| Formula | Space group | Case | Theory | Remark | Result |
|---|---|---|---|---|---|
| orthorhombic GeHfO8Sn2 | Cmmm | (010) surface plane, d_slab = 10.0 Å | vdW-DF3-opt2 | - | electron affinity (EA) 5.98 eV |
| rhombohedral C3Mo2Ti2 | R-3m | B(C) (next to 6 Ti), sublattice concentration 1/12 | DFT (r2SCAN) | - | density of states within about 0.4 eV of the Fermi energy 0.312 states/eV per atom |
| GaVO4 | Cmcm | (110) surface, 4.6 Å film | DFT (r2SCAN) | - | specific surface energy 0.77 J/m2 |
| Ca2PtPd | Fm-3m | Li substituting for Pd, 1 in 8 | hybrid DFT (HSE06) | - | density of states within about 0.4 eV of the Fermi energy 0.237 states/eV per atom |
| hexagonal AlCaMg | P-62m | In(Al) (next to 6 Ca and 3 Mg), sublattice concentration 1/9 | optB86b-vdW | doubtful: it includes the strain energy of another functional's geometry | substitution energy E_sub -0.51 eV |
| L12 Fe3Ge | - | As(Ge), sublattice concentration 1/8 | N12 | doubtful | net magnetic moment of the simulation cell (spin only) 48.67 Bohr magnetons |
| tetragonal AuSn | P4/mmm | (110) surface plane, d_slab = 9.7 Å | WC | doubtful | density of states within about 0.2 eV of the Fermi energy 0.405 states/eV per atom |
| tetragonal PdSbSr | I41md | (100) surface plane, d_slab = 11.2 Å | DFT (r2SCAN) | - | density of states within about 0.2 eV of the Fermi energy 0.479 states/eV per atom |